{"formula": "MgAu4CuAl2", "sg": "R-3m", "case": "(10-10) surface, 3.9 Å film", "xc": "PBEsol", "density of states within about 0.2 eV of the Fermi level [states/eV per atom]": 0.369}
{"formula": "TaMo₆(112̄0)", "sg": "No. 148", "case": "17.6 Å thick", "xc": "HSE06", "density of states within about 0.2 eV of the Fermi level [states/eV per atom]": 0.511}
{"formula": "Ti2RhS4", "sg": "C2/m", "xc": "r²SCAN-L", "density of states within about 0.2 eV of the Fermi level [states/eV per atom]": 0.554}
{"formula": "Ti₂Pt₃Zn₂(0001)", "sg": "No. 166", "case": "19.9 Å thick", "xc": "HSE06", "density of states within about 0.2 eV of the Fermi level [states/eV per atom]": 0.294}
{"formula": "Ti₃C₂O(010)", "sg": "No. 12", "case": "13.6 Å thick", "xc": "r²SCAN+D3(BJ)-ATM", "density of states within about 0.2 eV of the Fermi level [states/eV per atom]": 0.394}
{"formula": "Mg₃Zn₂In", "case": "slab cut parallel to the (110) plane, ~9 Å thick, indexed on the ordered crystal's axes", "xc": "SG4", "remark": "doubtful", "density of states within about 0.2 eV of the Fermi level [states/eV per atom]": 0.478}
{"formula": "Mg₂Zr₂Zn(101)", "sg": "No. 139", "case": "9.3 Å thick", "xc": "PBEsol", "density of states within about 0.2 eV of the Fermi level [states/eV per atom]": 0.960}
{"formula": "La₃Pd₆Zn₂Al(101̄0)", "sg": "No. 164", "case": "14.7 Å thick", "xc": "HSEsol", "density of states within about 0.2 eV of the Fermi level [states/eV per atom]": 0.444}
{"formula": "HfNb₂CN₂(110)", "sg": "No. 107", "case": "8.9 Å thick", "xc": "PBEsol", "density of states within about 0.2 eV of the Fermi level [states/eV per atom]": 0.415}
{"formula": "V₂Mo(110)", "sg": "No. 139", "case": "8.5 Å thick", "xc": "r²SCAN+SOC", "density of states within about 0.2 eV of the Fermi level [states/eV per atom]": 1.040}
{"formula": "HfNi₆Ge₆(101̄1)", "sg": "No. 191", "case": "7.6 Å thick", "xc": "BEEF-vdW", "density of states within about 0.2 eV of the Fermi level [states/eV per atom]": 0.776}
{"formula": "CaMgAu2", "sg": "R-3m", "case": "(11-20) surface, 4.7 Å film", "xc": "r²SCAN+SOC", "density of states within about 0.2 eV of the Fermi level [states/eV per atom]": 0.455}
{"formula": "Co₂ZrGe₂(100)", "sg": "No. 139", "case": "7.5 Å thick", "xc": "HSE06", "density of states within about 0.2 eV of the Fermi level [states/eV per atom]": 0.433}
{"formula": "MgRh2Al", "sg": "P4/mmm", "case": "(110) surface, 8.5 Å film", "xc": "PBEsol", "density of states within about 0.2 eV of the Fermi level [states/eV per atom]": 0.554}
{"formula": "Nb₄Ru₅Co(010)", "sg": "No. 12", "case": "8.4 Å thick", "xc": "HSE06", "density of states within about 0.2 eV of the Fermi level [states/eV per atom]": 0.675}
{"formula": "RuNi₈(100)", "sg": "No. 139", "case": "11.2 Å thick", "xc": "r²SCAN", "density of states within about 0.2 eV of the Fermi level [states/eV per atom]": 0.925, "spin polarisation near the Fermi level [%]": -52.96, "largest spin moment on one atom [μB]": 1.570}
{"formula": "La₃Au₂Si₄(110)", "sg": "No. 12", "case": "7.9 Å thick", "xc": "v2-sregTM", "density of states within about 0.2 eV of the Fermi level [states/eV per atom]": 0.383}
{"formula": "BaYZn₂Ge₂(112̄0)", "sg": "No. 164", "case": "4.2 Å thick", "xc": "HSE06", "density of states within about 0.2 eV of the Fermi level [states/eV per atom]": 0.638}
{"formula": "GaAl₂C(101̄0)", "sg": "No. 194", "case": "13.2 Å thick", "xc": "HSE06", "density of states within about 0.2 eV of the Fermi level [states/eV per atom]": 0.134}
{"formula": "Mg₄Pt₂PdAu(101̄0)", "sg": "No. 166", "case": "3.9 Å thick", "xc": "BEEF-vdW", "remark": "doubtful", "density of states within about 0.2 eV of the Fermi level [states/eV per atom]": 0.329}
{"formula": "BaCo₂N₂", "sg": "No. 140", "xc": "HSE06", "density of states within about 0.2 eV of the Fermi level [states/eV per atom]": 0.129}
{"formula": "SrPt2GaAl", "sg": "I-4m2", "case": "(100) surface, 4.2 Å film", "xc": "WC", "remark": "doubtful", "density of states within about 0.2 eV of the Fermi level [states/eV per atom]": 0.618}
{"formula": "Y3CuZn2", "sg": "P4/mmm", "case": "(101) surface, 13.2 Å film", "xc": "HSE06", "density of states within about 0.2 eV of the Fermi level [states/eV per atom]": 0.628}
{"formula": "Ti4CP2N", "sg": "P-3m1", "case": "(11-20) surface, 6.3 Å film", "xc": "HSE06", "density of states within about 0.2 eV of the Fermi level [states/eV per atom]": 0.329}
{"formula": "TaRh₃(0001)", "sg": "No. 194", "case": "4.4 Å thick", "xc": "PBEsol", "density of states within about 0.2 eV of the Fermi level [states/eV per atom]": 1.083}
{"formula": "CuFeSb", "case": "(11-20) film, about 8 Å thick", "xc": "HSE06", "density of states within about 0.2 eV of the Fermi level [states/eV per atom]": 0.319, "spin polarisation near the Fermi level [%]": 5.63, "largest spin moment on one atom [μB]": 3.248}
{"formula": "Ba₂Cu₂BiS₅(010)", "sg": "No. 12", "case": "8.1 Å thick", "xc": "optB88-vdW", "density of states within about 0.2 eV of the Fermi level [states/eV per atom]": 0.495}
{"formula": "Au4In2Sb", "sg": "R-3m", "case": "(10-11) surface, 9.3 Å film", "xc": "LDA", "remark": "doubtful: the cells may differ in a second way, such as a distortion that only some of them made, so their differences needn't come from the stated change", "density of states within about 0.2 eV of the Fermi level [states/eV per atom]": 0.392}
{"formula": "DyCuAl", "sg": "No. 189", "xc": "PBEsol", "density of states within about 0.2 eV of the Fermi level [states/eV per atom]": 2.868, "spin polarisation near the Fermi level [%]": -78.57, "largest spin moment on one atom [μB]": 4.739}
{"formula": "delta-TiH2", "sg": "Fm-3m", "case": "(111) surface, 7.6 Å film", "xc": "LDA", "remark": "doubtful: the average over energy may be far from the value at the Fermi level itself, and can even change the other way", "density of states within about 0.2 eV of the Fermi level [states/eV per atom]": 0.765}
{"formula": "Ta₅Mo₂", "case": "slab cut parallel to the (0001) plane, ~13 Å thick ({111} of the parent cubic lattice), outermost Ta replaced by V", "xc": "vdW-DF-C09", "density of states within about 0.2 eV of the Fermi level [states/eV per atom]": 0.967, "spin polarisation near the Fermi level [%]": 11.35, "largest spin moment on one atom [μB]": 1.595}
{"formula": "L12 Cu₃Zn(111)", "case": "8.4 Å thick", "xc": "HSE06", "remark": "doubtful: the k-mesh, or the interpolation on it, may be too coarse", "density of states within about 0.2 eV of the Fermi level [states/eV per atom]": 0.248}